Crystal	System	Functional	Remark	⁶⁷Zn quadrupolar coupling constant C_Q [MHz]
amorphous InGaZnO4 (a-InGaZnO4)	Zn atom (bonded to 4 O; 3.50 Å from the defect) at an O vacancy holding one H (charge -1; as H on metal; the missing O was bonded to 2 In and 2 Zn; nearest metals Zn at 1.6 Å, Zn at 2.2 Å, In at 2.3 Å, In at 2.6 Å and Zn at 3.1 Å)	HSE06 on r2SCAN geometries	such values missed their lab check; a learned potential made the glass; it may ionize in a larger cell; metals trap two of the electrons, and in HSE06 such forms are almost never as stable as charge +1; includes a lasting rearrangement of the glass	14.2